formula, symmetry, system, functional, remark, result
AlIr, Pm-3m, interstitial sulfur diffusion, RPBE + harmonic transition-state theory on rescaled r2SCAN geometries and vibrations, "not checked against measurements; the real crystal is probably full of vacancies, unlike this ideal one; the small cell strains the interstitial, raising its energy; the small cell strains the saddle, raising its energy; most of the impurity would be trapped at vacancies, so a measured diffusivity would be lower", base-10 logarithm of the diffusivity D (m²/s) at 100 °C -16.3; base-10 logarithm of the diffusivity D (m²/s) at 400 °C -12.2; base-10 logarithm of the diffusivity D (m²/s) at 800 °C -10.4; Arrhenius activation energy E_a of diffusion at 400 °C 0.67 eV; log10 of the diffusion pre-exponential factor D_0 (m²/s) at 400 °C -7.2
Si + Lu system (two neutral atoms in free space), -, "stationary Lu atom bombarded by Si at the stated lab energy, classical treatment, repulsive wall only, lowest state found", scalar-relativistic r2SCAN, not checked against measurements, −(1/N)(dE/dx)_n at E = 116 eV 108 eV Å²; −(1/N)(dE/dx)_n at E = 348 eV 197 eV Å²; −(1/N)(dE/dx)_n at E = 1161 eV 337 eV Å²; −(1/N)(dE/dx)_n at E = 3482 eV 514 eV Å²
pristine RuO2(110), -, surface O atom (bonded to 3 Ru; 2.4 Å below the surface's top heavy atom; one of 6 alike), PBEsol ΔSCF on r2SCAN+rVV10 geometries, -, "O 1s binding energy (referenced to the Fermi level, calibrated to one measured line) 529.63 eV; XPS chemical shift of O 1s from the substrate component -0.20 eV"
H-covered Si(110), -, "reaction Si3H8(g) + H* → SiH3* + Si2H6(g) (exchange with a surface group; the molecule's Si atom gives one of its own H atoms to the leaving group, and takes the surface's) at a surface Si atom, lateral cell area of 1.25 nm²", transition-state theory on HSE06-D3(BJ)//r2SCAN+rVV10, not checked against measurements, "decadic logarithm of the rate per available site in 1/s, from the gas phase over the barrier, at 1 Torr and 400 °C -8.7; decadic logarithm of the rate per available site in 1/s, from the gas phase over the barrier, at 1 Torr and 600 °C -6.4; decadic logarithm of the rate per available site in 1/s, from the gas phase over the barrier, at 1 Torr and 800 °C -4.9; decadic logarithm of the rate per available site in 1/s, from the gas phase over the barrier, at 1 Torr and 1000 °C -3.8; log10(k/s⁻¹) from the adsorbed state at 400 °C -0.8; log10(k/s⁻¹) from the adsorbed state at 600 °C 2.2"
gas-phase reaction Sb(OiPr)3 + NH3 → Sb(NH2)(OiPr)2 + iPrOH, -, -, transition-state theory on r2SCAN-D4//PBE0-D3(BJ), not checked against measurements; the barrier from the reactants' complex may be much higher, log10 k_eff (s⁻¹) per molecule at 100 Pa co-reactant pressure and 200 °C -3.1; log10 k_eff (s⁻¹) per molecule at 100 Pa co-reactant pressure and 300 °C -2.2; log10 k_eff (s⁻¹) per molecule at 100 Pa co-reactant pressure and 400 °C -1.6
"InGaZnO4 (amorphous, low density, 5.53 g/cm³)", -, "11 O atoms (those within 4 Å of the defect) at interstitial H (charge -1; as H on metal; nearest metals Ga at 1.7 Å, Ga at 2.0 Å, Zn at 2.9 Å, Ga at 2.9 Å and Ga at 3.4 Å)", r2SCAN meta-GGA, "not checked against measurements; a learned potential made the glass; usually not the lowest form at this charge; includes a lasting rearrangement of the glass; without the cell's charged background, about 0.2 eV higher per unit of positive charge", "average O 1s XPS binding-energy shift (initial-state approximation, referenced to the same atoms without the defect) -0.24 eV"
MgZnO2, Pmc21, "As on Zn's site, an ordered alloy", r2SCAN with HSE06 band edges, a further charge may be stable, most positive thermodynamically stable charge state 3 e; lowest stable defect charge state 1 e
reaction Ru(acac)* + O* → Ru(CH3C(O)CHC(CH2)O)* + OH* on Ru(10-15), -, acac: acetylacetonate, rev-vdW-DF2, -, "breaking C-H bond distance at the TS 1.37 angstrom; hydrogen-oxygen distance in the activated complex (bond being formed) 1.35 angstrom; absolute value of the transition-state imaginary frequency, frozen slab 1482 1/cm; transition-state net Bader charge of the adsorbate -1.47 e; ZPE correction to the forward barrier -0.16 eV"
"methylated a-SiO2 representing SiOCH, with surface densities of 2.8 nm⁻² for Si-CH3 and 1.4 nm⁻² for OH", -, "reaction aniline → NHPh* + H* (by N-H scission, opening one of the surface's Si-O bonds), slab cell with a surface area of 1.45 nm²", r2SCAN+rVV10, one patch of a glass that a learned potential made; the slab may have a lower form, Bader net atomic charge of the reacting Si at the saddle point 3.32 e; Bader net atomic charge of the reacting O at the saddle point -1.56 e; Bader net atomic charge of the reacting N at the saddle point -1.49 e; Bader net atomic charge of the reacting H at the saddle point 0.61 e
self-trapped-hole peroxide state (q = +2) in a-In-Ga-Zn-O with In:Ga:Zn = 3:1:2, -, "on atoms within a few Å of an O site at the top of the valence band, originally bonded to Zn at 1.95 Å, Zn at 2.00 Å, In at 2.08 Å, Zn at 2.39 Å", DD-PBE0, "a learned potential made the glass; not checked against measurements, and a related check on crystals missed; one site in one model", transition level ε(2+/0) measured down from the CBM 1.32 eV; transition level ε(2+/0) measured from the VBM 1.54 eV
Co substituting for Al at the Σ3 (111)[1-10] symmetric tilt grain boundary in CsCl-type NiAl, -, 1.76 solute atoms per nm², DFT (PBEsol), not checked against measurements, "segregation energy relative to the equivalent site in bulk NiAl (negative if bound), most stable site -0.07 eV"
cobalt monoaluminide (CoAl), Pm-3m, "antiphase boundary on (110), displacement vector 1/2[1-11], after lateral sliding from the ideal structure, 2% in-plane biaxial compressive strain", LDA on r2SCAN geometries, the same calculation in r2SCAN missed its lab check, planar fault energy 1128 mJ/m²
InF3 (01-12) surface, -, "ligand transfer F* + HCl → Cl* + HF, which hands Cl to a top In atom (originally bonded to 6 F), A = 1.17 nm² per surface cell", ωB97M-V//r2SCAN+rVV10, r2SCAN+rVV10 missed its lab check on barriers, "forward activation barrier starting from the adsorbed reactant 0.11 eV; transition state energy with respect to the separated reactants -0.23 eV; reverse activation barrier relative to the adsorbed products 0.70 eV; maximum energy climb along the path through desorption, from any state to a later one 0.60 eV"
C adatoms on the Si-terminated (011) surface of MnP-type RhSi (axes b < a < c), -, lateral cell area: 1.58 nm², r2SCAN+rVV10//rev-vdW-DF2, not checked against measurements; the surface itself rearranges; at best metastable in rev-vdW-DF2, "integral formation energy per adsorbate at 10.7 nm⁻², CH4(g)/H2(g) references 3.25 eV"
Nb, Im-3m, -, r2SCAN with spin–orbit coupling, not checked against measurements, "square of the Drude plasma energy, (ħω_p)² 85.6 eV²"
palladium (Pd), Fm-3m, interstitial chlorine diffusion, r2SCAN + harmonic transition-state theory, "not checked against measurements; run without spin, though r2SCAN would give the crystal moments; most of the impurity would be trapped at vacancies, so a measured diffusivity would be lower", base-10 logarithm of the diffusivity D (m²/s) at 100 °C -11.3; base-10 logarithm of the diffusivity D (m²/s) at 400 °C -9.1; base-10 logarithm of the diffusivity D (m²/s) at 800 °C -8.0; Arrhenius activation energy E_a of diffusion at 400 °C 0.37 eV; log10 of the diffusion pre-exponential factor D_0 (m²/s) at 400 °C -6.3
"Al2O3 (amorphous, surface OH: 7.2 nm⁻²)", -, "band of the O-H stretch of OH bonded to two Al (the 3rd highest in wavenumber of 3 such; one mode per cell), A_cell = 1.1 nm²", rev-vdW-DF2, "one small patch, and a learned potential made the glass", avg. bond length (stretching bonds) 0.989 angstrom
gas-phase oxidative addition Mo(CH2CHCH2)Cp(CO) + SiH2Cl2 → MoH(CH2CHCH2)(SiHCl2)Cp(CO), -, -, PW6B95-D3(BJ)//ωB97X-D3(BJ), the same calculation in ωB97M-V missed its lab check on transition metals' reaction enthalpies, ΔH_r(T = 298 K) -154.2 kJ/mol
B4 zinc(II) oxide, -, "V_Zn-Cu_Zn complex, charge -2, spin 1/2, about Cs symmetry, nucleus: O with 1 Cu at 1.92 Å and 3 Zn at 1.94 to 1.98 Å, 1.92 Å from the atom with the most spin", PBEsol on HSE06 geometries, -, isotropic ¹⁷O HFCC -8.78 MHz; ¹⁷O axial hyperfine parameter b with A∥ = a + 2b -10.5 MHz; ¹⁷O quadrupole coupling constant -0.73 MHz; integrated spin magnetization in the atom's Voronoi volume 0.062 electrons
the gas-phase reaction Ru(dmpd)2 → Ru(CH3C(CH2)CHC(CH2)CH2) + Hdmpd, -, "Hdmpd: 2,4-dimethyl-1,3-pentadiene, dmpd: 2,4-dimethylpentadienyl", RPBE//PBE0-D3(BJ), not checked against measurements, ΔH_r(T = 298 K) 287.3 kJ/mol
"an extra Ru atom in hydrogenated amorphous silicon, with 10% H", -, mean over cells' lowest sites, PBEsol on r2SCAN geometries, not checked against measurements; a learned potential made the glass; an electronic state is unsure; charge or spin leaves the guest in some cells; inside a band, transition level ε(2+/+) measured from the VBM -0.13 eV
gas-phase ion-pair formation e⁻ + RhMe(CO)4 → Rh(CO)4⁺ + CH3⁻ + e⁻, -, -, B2GP-PLYP-D3(BJ)//ωB97X-D3(BJ), not checked against measurements, thermochemical threshold at 0 K 8.90 eV
"substrate-free ZrO2 film with a thickness of 6 cation layers, cut parallel to the (001) plane of the polar Pca21 crystal", -, "polar axis c, 1×2 cell, with 2 × (OH⁻ added on the positive face and H⁺ added on the negative face), doped with 2 N for O and 1 O vacancy per 53 Å² cell, dopants in the outermost cation layer at the polarization's negative face", r2SCAN+rVV10, not checked against measurements, shortest distance from O vacancy to N 2.45 Å; minimum N–N separation 3.33 angstrom; mean bond-vector change far from the dopant atoms 0.01 angstrom
"second transition state in the aqueous cleavage of the Ga-O bond of Ga(OH)2(H2O)-OIn(OH)2(H2O) (a cluster model of an oxide of In, Ga, Zn or Sn, such as IGZO or ITO) by H3PO4", -, "3 further explicit waters, etchant at 1 mol/L, a path on which the metal first binds the new group; at this point: Ga-O breaks", B3LYP-D4/C-PCM, -, interatomic distance r(Ga-O) for the bond to the departing group 2.789 angstrom; imaginary frequency magnitude 81 1/cm
protolysis reaction WF6(g) + HN(CH3)2(g) → W(N(CH3)2)F5(g) + HF(g), -, -, transition-state theory with Eckart tunneling on r2SCAN-D4//ωB97X-D3(BJ), the same calculation in ωB97M-V missed its lab check on rates, decadic logarithm of the reaction rate constant in cm³ per molecule per second at 100 °C in the high-pressure limit -25.5; decadic logarithm of the reaction rate constant in cm³ per molecule per second at 200 °C in the high-pressure limit -23.1; decadic logarithm of the reaction rate constant in cm³ per molecule per second at 300 °C in the high-pressure limit -21.6; decadic logarithm of the reaction rate constant in cm³ per molecule per second at 400 °C in the high-pressure limit -20.4
Cu, Fm-3m, "step along [011] on the (100) surface, unreconstructed, one layer high, from the vicinal (5 -1 1) surface with terraces 6.3 Å wide", RPBE on rescaled PBEsol geometries, the same calculation in r2SCAN+rVV10 missed its lab check, energy to form one repeat length of step edge 127 meV; formation energy per unit length of step edge 48.9 meV/Å
gaseous Ti(C10H19BN)Cl3, -, "from the crystal with space group P21/c, 4 formula units per primitive cell", rev-vdW-DF2, -, μ 5.54 D; mean Ti–Cl bond distance 2.237 angstrom; mean Ti–B bond distance 2.528 angstrom; mean Ti–C bond distance 2.351 angstrom; mean Ti–N bond distance 2.350 angstrom
β-trisilicon tetranitride, P6_3/m, "Pt_i defect, charge -1, spin 1/2, about C3h symmetry, nucleus: Si with 4 N at 1.73 to 1.74 Å, 6.06 Å from the atom with the most spin, mean of 6 alike", r2SCAN on HSE06 geometries, this charge is never the stable one, integrated spin magnetization in the atom's Voronoi volume 0.000 electrons
amorphous In-Ga oxide (In:Ga = 3:1), -, "O atom (bonded to 4 In at 2.13 to 2.40 Å), defect-free, quenched sample 1", LAK on r2SCAN geometries, "such values missed their lab check; a learned potential made the glass; the sign means little, as η is near 1", nuclear quadrupole coupling constant C_Q of ¹⁷O 2.16 MHz
interstitial H in amorphous In-Ga oxide (In:Ga = 1:1), -, 180-atom sample no. 7, r2SCAN + transition-state theory, "a learned potential made the glass; the activation energy is too high, to judge by measurements", base-10 logarithm of the defect diffusivity in cm²/s at 100 °C in the +1 charge state -22.4; base-10 logarithm of the defect diffusivity in cm²/s at 200 °C in the +1 charge state -17.8; base-10 logarithm of the defect diffusivity in cm²/s at 300 °C in the +1 charge state -14.8; base-10 logarithm of the defect diffusivity in cm²/s at 400 °C in the +1 charge state -12.7
gaseous Ga(CF3), -, name: (trifluoromethyl)gallium, ωB97M-V//ωB97X-D3(BJ), -, ground-state spin multiplicity (2S + 1) 1
the aqueous oxidation of the Si-H bond of Si(OSiH3)3-H (a cluster model of silicon's native oxide) by H2O2 with H3O⁺, -, "3 further explicit waters, etchant at 1 mol/L, its parts already together, a second alternative to the lowest path found, multistep oxidation", ωB97M-V/SMD//B3LYP-D4, this method missed its lab check, Δ‡G at 25 °C (greatest increase from the reactants or any preceding local minimum) 140.2 kJ/mol